DFT results

monoclinic In1 N5 Sc2 Y2 (space group C2/m, #12) by r2SCAN → E_form -1.60 eV atom⁻¹
full-Heusler Ba₂AuSb, under biaxial strain of +1.5% in the (001) plane by HSE06 → theoretical lowest direct bandgap 1.356 eV
trigonal Cd1 S4 Se2 Zn5 (space group P3m1, #156) by PET-OMat-S (machine-learned potential) → min. optical phonon freq. at Γ (imag. as negative) 32.32 cm⁻¹, orientation-averaged phonon thermal conductivity at 300 K 7.276 W/(m K), lattice contribution to the thermal conductivity normal to the c axis at 300 K 7.681 W/(m K), lattice contribution to the c-axis thermal conductivity at 300 K 6.467 W/(m K), average κ_L at 300 K (isotopically pure) 7.517 W/(m K)
monoclinic ordered Mg₀.₂₅Cd₀.₂₅Zn₀.₅S (space group Cm, #8) by r2SCAN → mean atomic volume 21.7 A^3/atom
tetragonal Ga1 Hf2 Ti1 (space group P4/mmm, #123) by PBEsol (remark: doubtful) → ⟨v_F⟩ 2.745 10⁵ m/s
orthorhombic Hf3 Ir6 Mg2 Mn1 (space group Immm, #71) by PBEsol → mean atomic volume 15.7 A^3/atom
monoclinic Sc1 Sr1 Te3 (space group C2/m, #12) by PBEsol → Debye temperature Θ_D from the average sound velocity 165.6 K
monoclinic As1 B3 P1 Sb1 (space group Cm, #8) by LDA → conduction-band effective mass 0.30 m_e
orthorhombic Pd1 Sn1 (space group Cmcm, #63) by PBEsol → DOS within ~0.2 eV of E_F 0.383 states/eV per atom, ⟨v_F⟩ 7.526 10⁵ m/s
tetragonal Hf2 Pd1 W1 (space group P4/mmm, #123), under uniaxial strain of +1.5% in the [110] direction by LDA → DOS within ~0.2 eV of E_F 0.694 states/eV per atom, ⟨v_F⟩ 4.266 10⁵ m/s
CsRbGeBrCl3 (space group Imm2) by PBEsol → conduction-band effective mass 0.17 m_e
Ag2ZnPbSe4 (space group I-4) by PBEsol (remark: without LO-TO splitting) → top zone-centre optical mode 202 cm⁻¹